{"compound": "indium gallium telluride (InGaTe2)", "space_group": "No. 8", "method": "hybrid DFT (HSE06)", "highest phonon frequency at q = 0 for the cell used in the calculation [cm⁻¹]": 232.5}
{"compound": "strontium calcium cadmium oxide (SrCa3Cd2O6)", "space_group": "No. 5", "method": "DFT (r2SCAN)", "highest phonon frequency at q = 0 for the cell used in the calculation [cm⁻¹]": 474.4, "SrCa5O6–SrCd5O6 mixing energy (C2/m endmembers as reference) [meV/atom]": -8.200}
{"compound": "SSe3", "space_group": "No. 1", "method": "r²SCAN+D3(BJ)", "highest phonon frequency at q = 0 for the cell used in the calculation [cm⁻¹]": 411.7, "mixing enthalpy (reference states: S and Se, both in space group C2221) [meV/atom]": 15.89}
{"compound": "NbO4Sb", "space_group": "No. 88", "method": "DFT (r2SCAN)", "highest phonon frequency at q = 0 for the cell used in the calculation [cm⁻¹]": 763.5}
{"compound": "As4CdGe2Sn", "space_group": "No. 82", "method": "PET-OMat-S (machine-learned potential)", "remark": "doubtful: it relaxed to a cell whose proportions differ from the given one's by over 8%", "highest phonon frequency at q = 0 for the cell used in the calculation [cm⁻¹]": 215.5, "CdGeAs2–SnGeAs2 mixing energy (I-42d endmembers as reference) [meV/atom]": 8.907}
{"compound": "Al2Li2SeTe3", "space_group": "No. 5", "method": "hybrid DFT (HSE06)", "highest phonon frequency at q = 0 for the cell used in the calculation [cm⁻¹]": 359.5, "LiAlSe2–LiAlTe2 mixing energy (I-42d endmembers as reference) [meV/atom]": 8.448}
{"compound": "W2S3O3", "space_group": "C2/m", "method": "hybrid DFT (HSE06)", "remark": "doubtful: it relaxed to a cell whose proportions differ from the given one's by over 8%", "highest phonon frequency at q = 0 for the cell used in the calculation [cm⁻¹]": 848.4, "WO3–WS3 mixing energy (P4/nmm endmembers as reference) [meV/atom]": 33.01}
{"compound": "intermetallic Cr4In", "space_group": "No. 2", "method": "MACE-MPA-0 (machine-learned potential)", "highest phonon frequency at q = 0 for the cell used in the calculation [cm⁻¹]": 229.2}
{"compound": "lanthanum lutetium bismuth oxide (La5LuBi2O6)", "space_group": "No. 8", "method": "DFT (PBEsol)", "highest phonon frequency at q = 0 for the cell used in the calculation [cm⁻¹]": 484.1, "La3BiO3–Lu3BiO3 mixing energy (C2/m endmembers as reference) [meV/atom]": 37.62}
{"compound": "intermetallic Fe2PdAl3", "space_group": "No. 164", "method": "EAM (force field)", "highest phonon frequency at q = 0 for the cell used in the calculation [cm⁻¹]": 279.4, "FeAl–PdAl mixing energy (Pm-3m endmembers as reference) [meV/atom]": -1.176}
{"compound": "AlIn3NP3", "space_group": "No. 8", "method": "DFT (PBEsol)", "highest phonon frequency at q = 0 for the cell used in the calculation [cm⁻¹]": 651.5, "In4NP3–Al4NP3 mixing energy (Cm endmembers as reference) [meV/atom]": -32.31}
{"compound": "LaSO3Cl", "space_group": "P21/m", "method": "r²SCAN+D3(BJ)-ATM", "highest phonon frequency at q = 0 for the cell used in the calculation [cm⁻¹]": 1013}
{"compound": "intermetallic La2Ir2Pd", "space_group": "No. 12", "method": "SevenNet-0 (machine-learned potential)", "highest phonon frequency at q = 0 for the cell used in the calculation [cm⁻¹]": 155.3}
{"compound": "CaCl4Ge", "space_group": "No. 12", "method": "r²SCAN+rVV10", "highest phonon frequency at q = 0 for the cell used in the calculation [cm⁻¹]": 282.4}
{"compound": "zinc hafnium antimonide (ZnHfSb)", "space_group": "No. 129", "method": "PET-OMAD-S (machine-learned potential)", "highest phonon frequency at q = 0 for the cell used in the calculation [cm⁻¹]": 192.8}
{"compound": "BeSSeTeZn2", "space_group": "No. 8", "method": "hybrid DFT (HSE06)", "highest phonon frequency at q = 0 for the cell used in the calculation [cm⁻¹]": 537.3, "BeZn2SeTe2–BeZn2SeS2 mixing energy (P3m1 endmembers as reference) [meV/atom]": 18.61}
{"compound": "Al2Ga2SeTe5", "space_group": "No. 1", "method": "hybrid DFT (HSE06)", "highest phonon frequency at q = 0 for the cell used in the calculation [cm⁻¹]": 385.5, "GaAlSe3–GaAlTe3 mixing energy (Cc endmembers as reference) [meV/atom]": 1.812}
{"compound": "Ca2O10SiSnTi2", "space_group": "No. 5", "method": "DFT (PBEsol)", "highest phonon frequency at q = 0 for the cell used in the calculation [cm⁻¹]": 910.0}
{"compound": "Ba2SrO3", "space_group": "Cmcm", "method": "r²SCAN+D3(BJ)", "highest phonon frequency at q = 0 for the cell used in the calculation [cm⁻¹]": 455.6, "BaO–SrO mixing energy (P63/mmc endmembers as reference) [meV/atom]": 17.10}
{"compound": "Al3As2GaNP", "space_group": "No. 8", "method": "hybrid DFT (HSE06)", "highest phonon frequency at q = 0 for the cell used in the calculation [cm⁻¹]": 545.4, "GaAl3N2As2–GaAl3P2As2 mixing energy (Cmm2 endmembers as reference) [meV/atom]": 26.63}
{"compound": "H2Li2OS", "space_group": "No. 31", "method": "DFT (r2SCAN)", "remark": "doubtful: two programs disagree under PBEsol", "highest phonon frequency at q = 0 for the cell used in the calculation [cm⁻¹]": 3728}
{"compound": "Br6Li2Te", "space_group": "No. 162", "method": "HSE06+D3", "highest phonon frequency at q = 0 for the cell used in the calculation [cm⁻¹]": 269.0}
{"compound": "silver manganese indium telluride (AgMnInTe3)", "space_group": "No. 1", "system": "(100) biaxial strain, ε = +3%", "method": "DFT (PBEsol)", "highest phonon frequency at q = 0 for the cell used in the calculation [cm⁻¹]": 195.8, "largest on-site spin moment [μ_B]": 4.173, "E_strain [meV/atom]": 8.515, "half-trace of the in-plane stress tensor (compression negative) [GPa]": 1.441}
{"compound": "Mg4Se3Te", "space_group": "No. 8", "method": "hybrid DFT (HSE06)", "highest phonon frequency at q = 0 for the cell used in the calculation [cm⁻¹]": 307.8}